DFT-r2SCAN predicts that Gd3Au4Cd (space group Im-3m) has a theoretical density of 12.54 g/cm^3, an energy of cohesion of 4.03 eV/atom and a DOS at the Fermi level of 0.63 per eV per atom.
r2SCAN+rVV10 predicts that dibarium ferrite (space group I-42m) has a heat of formation of -2.33 eV/atom.
r2SCAN+rVV10 predicts that KC8Cl (space group P3m1) has a heat of formation of -0.39 eV/atom.
r2SCAN+U predicts that LiBiF4 (space group P4/nbm) has a heat of formation of -2.80 eV/atom.
r2SCAN+U predicts that KNi4F12 (space group R-3) has a magnetic moment per atom of 0.29 μ_B/atom.
DFT-r2SCAN predicts that YZrO2N (space group P63cm) has a volume of 13.9 Å3/atom.
DFT-r2SCAN predicts that RuPSe (space group P21/c) has a theoretical density of 7.04 g/cm^3, an energy above the lowest-energy combination of other phases of -88 meV per atom and an energy of cohesion of 4.77 eV/atom. Experiment gives it a density of 7.14 g/cm³ (arsenopyrite type, 298 K, X-ray density).
rev-vdW-DF2 gives Tl2PtAs2S6 (space group P-3) a magnetic moment per atom of 0.00 μ_B/atom.
DFT-r2SCAN gives SrMnCu2As2 (space group P4/nmm) a heat of formation of -0.50 eV/atom.
DFT-r2SCAN predicts that wurtzite-derived Zn3MoN4 has a magnetic moment per atom of 0.00 μ_B/atom.
r2SCAN+U predicts that K2ZnMnF6 (space group P4/mmm) has a theoretical density of 3.70 g/cm^3 and an energy above the lowest-energy combination of other phases of 3 meV per atom.
DFT-r2SCAN predicts that NiBe9 (space group R3m) has a calculated band-gap energy of 0.00 eV.